Crystal; Method; Remark; Result
P-4m2 Ga2AsP(100) [zincblende (110)] on P-4m2 HgCdTe2(100) [zincblende (110)]; r2SCAN+rVV10; -; "work of separation W_sep 0.59 J m⁻²; shortest nearest-neighbor distance across the interface 2.49 Å; interface dipole 0.03 eV"
zirconium silicon sulfide (001) on top of zirconium trialuminide (001); r2SCAN+rVV10; -; "work of separation W_sep 1.27 J m⁻²; shortest nearest-neighbor distance across the interface 2.51 Å; contact potential 0.64 eV"
P-31c Ti6O(0001) on Im-3m Cs(111); r2SCAN+rVV10; -; "work of separation W_sep 1.00 J m⁻²; shortest nearest-neighbor distance across the interface 3.50 Å; contact potential 2.73 eV"
GST124(0001) on top of ScAl3N4(010) [wurtzite (11-20)]; r2SCAN+rVV10; -; "work of separation W_sep 0.48 J m⁻²; shortest nearest-neighbor distance across the interface 2.93 Å; interface dipole 0.04 eV"
rubidium hydride (100) on top of KGa3(112); r2SCAN+rVV10; -; "work of separation W_sep 0.43 J m⁻²; shortest nearest-neighbor distance across the interface 1.62 Å; interface dipole -1.94 eV"
Nb4AlC3(0001) on top of niobium(110); r2SCAN+rVV10; -; "work of separation W_sep 4.85 J m⁻²; shortest nearest-neighbor distance across the interface 2.89 Å; contact potential -0.12 eV"
Pbam Y4C5(110) on P63mc CdSe(11-20); r2SCAN+rVV10; this method failed a lab check: work of separation; work of separation W_sep 1.09 J m⁻²
magnesium aluminate (110) on top of cesium lead chloride (110); r2SCAN+rVV10; -; "work of separation W_sep 0.75 J m⁻²; shortest nearest-neighbor distance across the interface 2.38 Å; interface dipole 0.05 eV"
P-3m1 Ta2C(0001) on R3m InSe(0001); r2SCAN+rVV10; this method failed a lab check: work of separation; work of separation W_sep 1.91 J m⁻²
Fm-3m Mg2Ge(111) on Cmcm AgCuS(001); r2SCAN+rVV10; -; "work of separation W_sep 1.28 J m⁻²; shortest nearest-neighbor distance across the interface 2.49 Å; interface dipole -2.32 eV"
ruthenium aluminide (110)/fluorite-type thorium dioxide (111); r2SCAN+rVV10; this method failed a lab check: a work of adhesion's change between two substrates; "work of separation W_sep 1.38 J m⁻²; W_adh (upper limit 2 × metal surface energy) 1.38 J m⁻²; wetting angle 119 degrees"
bismuth selenide (0001) on top of barium hexafluorogermanate (11-20); r2SCAN+rVV10; -; "work of separation W_sep 0.20 J m⁻²; shortest nearest-neighbor distance across the interface 2.91 Å; interface dipole 0.01 eV"
copper diselenide (001) on top of Ag3Sn(100); r2SCAN+rVV10; -; "work of separation W_sep 1.08 J m⁻²; shortest nearest-neighbor distance across the interface 2.62 Å; contact potential 0.68 eV"
Ta2GaC(0001) on top of PtTe(0001); r2SCAN+rVV10; -; "work of separation W_sep 2.36 J m⁻²; shortest nearest-neighbor distance across the interface 2.70 Å; contact potential 0.42 eV"
FeCo(110) on top of Pd3B(001); r2SCAN+rVV10; -; "work of separation W_sep 4.01 J m⁻²; shortest nearest-neighbor distance across the interface 2.05 Å; contact potential 0.19 eV"
Pnma YAlO3(100) on Fm-3m ZrO2(110); r2SCAN+rVV10; -; "work of separation W_sep 2.20 J m⁻²; shortest nearest-neighbor distance across the interface 2.14 Å; interface dipole -0.29 eV"